Computed values

transition-state theory on CCSD(T)//PBE0-D3(BJ) with Lindemann falloff run on gas-phase reaction Sc(Me-amd)Cp2 → Sc(CH3)Cp2 + CH3NCNCH3, Me-amd: N,N'-dimethylacetamidinate (remark: the same calculation in ωB97M-V missed its lab check on main-group rates; the saddle lies below the separated products; a bond opens before this saddle, over an unknown barrier) finished: upper bound on the rate constant as log10(k/s⁻¹), 300 °C, 100 Pa N2 = -9.6
harmonic transition-state theory on RPBE//rev-vdW-DF2 run on CH2CCHCHCHCHCC dissociation into CH2CCHCH and CHCHCC on the Si-terminated (011) surface of PtSi (lattice axes b < a < c) (remark: a much lower path may exist) finished: log10(kf/s⁻¹) at 200 °C = -13.1, log10(kf/s⁻¹) at 300 °C = -8.7, log10(kf/s⁻¹) at 400 °C = -5.6, log10 of the reverse rate coefficient in s⁻¹ per surface site at 300 °C, for unit coverages of the reacting species = -11.2
transition-state theory on r2SCAN+rVV10 (no better than guessing on published processes) run on bare Ru(0001) versus methylated amorphous SiO2 (a model of SiOCH), with 2.8 Si-CH3 and 1.4 OH per nm², initial uptake of tricarbonyl(trimethylenemethane)ruthenium after the inhibitor bis(dimethylamino)dimethylsilane (100 Pa; a layer with a one-molecule gap in each cell wherever it stays, which leaves SiOCH with none), precursor at 10 Pa (remark: this method missed its lab check on sticking probabilities; first steps on ideal surfaces, not a film's selectivity; one patch of a glass that a learned potential made; the slab may have a lower form; this approach missed its lab check on selectivity; uptake on Ru(0001) may be too high; uptake on SiOCH may be too low) finished: log10(R_Ru(0001)/R_SiOCH) for uptake at 150 °C = 11.0
DFT (r2SCAN) run on ordered Hf0.5Zr0.5O2 [Cmmm], lead dopant on a zirconium site (PbZr) finished: nearest-neighbor Pb-O distance (charge state 0) = 2.14 Å, displacement of Pb from the lattice site in charge state 0 = 0.00 Å
harmonic transition-state theory on rev-vdW-DF2 run on reaction SiCH3* → CH3* + Si* on Si-terminated MnP-type RhSi(011) (axes b < a < c) (remark: this method missed its lab check on barriers) finished: log10(kf/s⁻¹) at 200 °C = 1.8, log10(kf/s⁻¹) at 300 °C = 3.6, log10(kf/s⁻¹) at 400 °C = 4.9, log10 of the reverse rate coefficient in s⁻¹ per surface site at 300 °C, for unit coverages of the reacting species = 1.8
PBEsol on HSE06 geometries run on corundum (Al2O3), oxygen-site vacancy (VO), charge +1, spin 1/2, about C2 symmetry, nucleus: O with 4 Al at 1.84 to 1.98 Å, 1.84 Å from the atom with the most spin, mean of 2 alike finished: ¹⁷O Fermi contact term = -10.4 MHz, uniaxial hyperfine constant b of the oxygen-17 nucleus (A∥ = a + 2b) = -2.54 MHz, oxygen-17 quadrupole coupling constant (QCC) = 2.09 MHz, local spin population from Voronoi analysis = 0.019 electrons
DD-RSH-CAM run on hexagonal La2O3 [P-3m1], arsenic dopant on a lanthanum site (AsLa) finished: nearest-neighbor As-O distance (charge state +2) = 1.67 Å, displacement of As from the lattice site in charge state +2 = 0.71 Å, nearest-neighbor As-O distance (charge state 0) = 1.79 Å, displacement of As from the lattice site in charge state 0 = 0.01 Å
hybrid DFT (HSE06) run on quartz-type GeO2, oxygen-site vacancy complexed with hydrogen in an interstitial position (V_{O}–H_{i}), charge 0, spin 1/2, about C1 symmetry, nucleus: O with 2 Ge at 1.72 to 1.81 Å, 1.81 Å from the atom with the most spin (remark: this charge is never the stable one) finished: oxygen-17 hyperfine interaction tensor eigenvalue closest to zero = -25.9 MHz, principal component of A(¹⁷O) with the second-largest magnitude = -26.7 MHz, principal component of A(¹⁷O) with the largest absolute value = -60.6 MHz, A_iso^core(¹⁷O) = 8.88 MHz
DFT (r2SCAN) run on substitutional N at the O site in a-InGaZnO with In:Ga:Zn = 3:1:1, charge 0, with N bonded to Zn at 2.02 Å, In at 2.19 Å, In at 2.19 Å, In at 2.24 Å (remark: a learned potential made the glass) finished: QTAIM charge of that N atom = -1.22 e
hybrid DFT (HSE06) run on near-interface H interstitial in the m-HfO2(001)/a-SiO2 stack, 1.6 Å into the amorphous SiO2 from interface 1, bonded to 1 O at charge +1, bonded to 1 Si at charge -1, Fermi level at the VBM of monoclinic HfO2, against H2 molecules (remark: one site in one model; includes a wider rearrangement of the stack; the H stays a proton, with its electrons on the stack's own atoms; not checked against measurements) finished: formation energy for a defect charge of 0 = 1.38 eV
r2SCAN ΔSCF on r2SCAN+rVV10 geometries run on α-cristobalite SiO2(101) slab with single (Q3) silanols at a coverage of 4.9 nm⁻², Si atom (in a molecule with no bond to the surface; bonded to 2 N and 2 C) of intact adsorbed SiMe2(NMe2)2, surface coverage 0.61 nm⁻² (remark: not checked against measurements) finished: Si 2p3/2 binding energy shift with respect to Si bound to 2 N and 2 C in gas-phase bis(dimethylamino)dimethylsilane = 0.53 eV, initial-state part of the Si 2p3/2 shift (relative to Si bonded to 2 N and 2 C in gaseous SiMe2(NMe2)2) = 1.08 eV, final-state (screening) part of the Si 2p3/2 shift (relative to Si bonded to 2 N and 2 C in gaseous SiMe2(NMe2)2) = -0.55 eV
r2SCAN+rVV10 run on AlN(10-10) slab with a single H adsorbed on every top-layer N and a single NH2 on every top-layer Al, band of the antisymmetric C-H stretch of CH3 bonded to C (6 modes per cell) at the reacting site after the step N-H* + Hf(NEtMe)4 → N-Hf(NEtMe)3* + HNEtMe, supercell cross-section 0.9 nm² (remark: noisy force constants; the product may have lower forms) finished: mean harmonic wavenumber weighted by IR intensity = 3091 1/cm, Morse-estimated fundamental ν01 = 2963 1/cm, harmonic freq. (deuterated, H → D) = 2288 1/cm